Calculated properties

Formula, Symmetry, Case, Theory, Remark, Principal ⁴⁷Ti hyperfine value (smallest in size) [MHz], Principal ⁴⁷Ti hyperfine value (middle in size) [MHz], Principal ⁴⁷Ti hyperfine value (largest in size) [MHz], Core-polarization part of the isotropic ⁴⁷Ti hyperfine coupling [MHz]
tetragonal strontium titanium oxide, No. 140, "copper atom occupying a titanium lattice site, charge -2, spin 1/2, about C1 symmetry, nucleus: Ti with 6 O at 1.80 to 2.06 Å, 3.86 Å from the atom with the most spin", HSE06, hardly checked against measurements for such a metal; some of the distortion may be the host's own, -2.62, -2.67, -3.68, 0.20
rutile (titania), -, "copper atom occupying a titanium lattice site, charge -1, spin 1, about D2h symmetry, nucleus: Ti with 6 O at 1.92 to 2.00 Å, 3.54 Å from the atom with the most spin, mean of 4 alike", HSE06, hardly checked against measurements for such a metal, 0.05, -0.17, -0.78, 0.13